| Crystal | Symmetry | System | Theory | Result |
|---|---|---|---|---|
| Sr3YAlNb4SiO14 | P21 | - | SCAN | calculated least direct gap 1.84 eV |
| ordered RbCdBr0.5Cl2.5 | Pmc21 | (010) face | r2SCAN+rVV10 | surface energy 0.32 J/m² |
| Nb16Sn5C12 | P-6m2 | (0001) surface | r2SCAN+rVV10 | surface energy 0.43 J/m² |
| Cd(OH)Cl | P-3m1 | - | HSE06+D3 | calculated least direct gap 3.50 eV; density 4.56 g/cm³ |